Calculated properties

Formula & System & Functional & Remark & Result \\
\hline
unsupported (100) nanosheet comprising 6 cationic layers of orthorhombic Pca21-HfO$_{2}$ & polar axis: c, adsorbed HF: 2 per face, cell area: 25 Å² & LDA on r2SCAN+rVV10 geometries & not checked against measurements; sensitive to the arrangement of H & magnitude of the difference between its faces' vacuum levels 0.00 eV \\
freestanding (101)-oriented tetragonal Hf$_{0.5}$Zr$_{0.5}$O$_{2}$ (P42/nmc) thin film with a thickness of 8 cation layers & indices based on a 3.6 × 3.6 × 5.2 Å unit cell, layered Hf/Zr ordering, 4 adsorbed H$_{2}$O per face, 45 Å² surface cell & PBEsol on r2SCAN+rVV10 geometries & not checked against measurements; sensitive to the arrangement of H & magnitude of the difference between its faces' vacuum levels 0.01 eV \\
substrate-free ZrO$_{2}$ film 8 cation layers thick, cut parallel to the ($\bar{1}$01) plane of the monoclinic P21/c crystal & NH$_{3}$ coverage of 1 per 35 Å² on each side & r2SCAN+rVV10 & not checked against measurements; sensitive to the arrangement of H & magnitude of the difference between its faces' vacuum levels 0.01 eV; change in ionisation energy from the bare film (from the bulk band edge, mean of both faces) -1.05 eV \\